## cubic boron nitride, Ni substituting for B (Ni(B)), charge 0, spin 3/2, about Td symmetry, nucleus: B with 4 N at 1.53 to 1.58 Å, 2.6 Å from the atom with the most spin, mean of 12 alike
HSE06 hybrid DFT results
remark: in a test radical the isotropic part was over 25% off the all-electron value
smallest-magnitude principal value of the ¹¹B hyperfine tensor: 1.05 MHz
intermediate-magnitude principal value of A(¹¹B): -1.97 MHz
¹¹B hyperfine tensor eigenvalue of largest magnitude: -2.56 MHz
core-polarization contribution to the ¹¹B isotropic hyperfine coupling constant: 0.19 MHz